[ωB97X-D3(BJ)] transition structure for formation of TiHCl3 and BH2CH3 via gas-phase ligand exchange of Ti(CH3)Cl3 with BH3, singlet reaction channel: B-C distance (forming bond) = 2.70 Å, B-C Mayer bond order (forming bond) = 0.09
[HSE06-D3(BJ)//r²SCAN+rVV10 with a ωB97M-V cluster correction] α-quartz SiO2(0001) with 9.7 F per nm², etch step (*O)SiF3 + HF(g) + H2O(g) → *OH + H2O(g) + SiF4(g) (HF breaking the last Si-O back bond, with H2O as the proton's relay; once the site has reacted with 1 HF), 1.44 nm² cell (remark: r2SCAN+rVV10 missed its lab check on barriers; a higher saddle may lie on the way; the saddle covers only a later part of the step): activation barrier (from the adsorbed state) = 0.97 eV, transition-state energy (relative to the separated reactants) = 0.30 eV, overall barrier (largest rise from any state to a later one, desorption included) = 1.02 eV